DFT results

[LDA] MgCd₃Se₄ (P3m1), neutral cadmium monovacancy (site 2 of 3), 32-site supercell (remark: doubtful): net spin magnetisation per cell = 0.000 Bohr magnetons
[HISS] CsLiCl₂ (P4/nmm), (001) surface, film thickness 9.4 Å: theoretical energy gap = 6.57 eV
[HSE06] CaAuAs (P6̄m2), (112̄0) surface, film thickness 19.5 Å: density of states N(E) averaged over approximately EF ± 0.2 eV = 0.168 states/eV per atom
[PBEsol] CdGe₂O₅ (P1̄), gold substitutional on cadmium, 1 out of 4: net spin magnetisation per cell = 1 Bohr magnetons, highest spin moment of any atom = 0.483 Bohr magnetons
[r²SCAN+D3(BJ)-ATM+SOC] AuGaSe₂ (I4̄2m): directional harmonic mean hole mass ⟨1/mh*⟩⁻¹ = 0.581 m0
[HSE12] TiCo₆Al₅ (Cmmm): density of states N(E) averaged over approximately EF ± 0.4 eV = 0.336 states/eV per atom
[r2SCAN] MgLaNi₂P₂ (P3̄m1), (112̄0) surface, film thickness 5.9 Å: mean NN distance = 2.430 Å, film thickness (nucleus to nucleus) = 4.643 Å, shortest interatomic distance = 2.251 Å
[r2SCAN] CaNiSi₂ (P6₃/mmc), (112̄0) surface, film thickness 3.8 Å: mean NN distance = 2.475 Å, film thickness (nucleus to nucleus) = 1.993 Å, shortest interatomic distance = 2.270 Å
[LDA] MgHgZn₂Se₄ (I4̄2m), silver substitutional on zinc, 1 out of 8 (remark: doubtful: it includes the strain energy of another functional's geometry): substitution energy = 1.95 eV
[r2SCAN] HfZrZn₂Ga₄ (I4/mmm): theoretical energy gap = 0.00 eV
[rVV10] Zr₂TaSe₅Te (Cm): density of states N(E) averaged over approximately EF ± 0.2 eV = 0.422 states/eV per atom
[BEEF-vdW] Ba₂SrIn (P4/mmm), tin substitutional on indium, with 25% tin: density of states N(E) averaged over approximately EF ± 0.4 eV = 1.157 states/eV per atom
[HLE17] ScAlN2, (001) film, about 8 Å thick ({100} on the underlying cubic axes), with In for the outermost Sc: ionization energy = 4.19 eV
[HISS] K₂HOBr (P2₁/m), (010) surface, film thickness 6.3 Å: ionization energy = 6.20 eV
[PBEsol] enargite-type Cu₃PS₄, iodine substitutional on sulfur (site 2 of 3), with 6.25% iodine (remark: doubtful: the moment doesn't fit the electron count, so bands are partly filled on this k-mesh): net spin magnetisation per cell = 0.711 Bohr magnetons, highest spin moment of any atom = 0.121 Bohr magnetons
[PET-OMat-S (machine-learned potential)] Y₈SiBi₃Te₄ (R3̄m), neutral yttrium-on-tellurium antisite (site 1 of 2), relative to the pure elements, supercell of 32 atoms: E_f = 4.64 eV